According to PBEsol ΔSCF on r2SCAN+rVV10 geometries, a C atom (bonded to 2 C and F; one of 2 alike) of intact adsorbed hexafluorobutadiene on clean (-111) face of HfO2 in the monoclinic phase (coverage 0.76 per nm²) (remark: its lab check passed, but had no case like this; at best metastable, as a reacted form is lower) has a BE(C 1s) relative to E_vac of the surface prior to adsorption (single-line experimental calibration) of 292.25 eV.